At the TPSSh level, O₆Si₂Sn (space group C222, No. 21) (remark: doubtful: it includes the strain energy of another functional's geometry) shows an alloy formation enthalpy from the P6222 parent compounds SiO₂ and SnO₂ of 3.634 meV atom⁻¹.